First-principles data

We ran r2SCAN+rVV10 on the reaction O-InMe2* + O → O-InOMe* + Me (ligand's substitution by a radical; following O-H* + InMe3 → O-InMe2* + CH4; the grafted In is bonded to one O and one OH of the surface) on hydroxylated In2O3 (bixbyite) (111), 3.4 bridging OH/nm^2 (cell cross-section 1.78 nm² parallel to the surface) and found that its length of the new In-O bond in the product is 2.02 Å.